LAK on r2SCAN geometries run on amorphous InGaZnO4 of low density (4.75 g/cm³), Ga atom (bonded to 4 O at 1.83 to 1.87 Å) (the higher in coupling of 2 such), defect-free, quenched sample 6 (remark: such values missed their lab check; a learned potential made the glass) finished: NQCC C_Q for Ga-71 = 17.0 MHz
r2SCAN+rVV10 run on (0001) face of alpha-quartz SiO₂ bearing 9.7 fluorine atoms per square nanometer, etch step (*O)SiF3 + CF2(g) → SiF3-CF2-*O (CF2 inserting into the Si-O back bond; once the site has reacted with 1 HF), in-plane cell area of 1.44 nm² finished: Δμ_z per cell (TS − initial surface, z pointing out of the surface) = 0.21 e Å, μ_⊥(products adsorbed) − μ_⊥(initial surface) per cell, positive toward the vacuum = -0.13 e Å